Simulation summary

With r²SCAN+rVV10, we obtain for the reaction As-As + H2 → As-H + H-As of one molecule with one As-As bond in glassy As$_{2}$Se$_{3}$ (at one 2.54 Å bond picked as typical, with the attacked As bonded to 2 Se and 1 As, and the leaving As to 2 Se and 1 As at angles of 86° and 96° to the bond, in the product) (remark: a learned potential made the glass) an As(attacked)–As(leaving) distance of 3.34 Å, a distance of the molecule's attacking hydrogen atom from the attacked arsenic atom of 1.54 Å, a d(H_attacking–H_transferred) of 3.95 Å and a distance between the leaving As and the transferred H of 1.53 Å.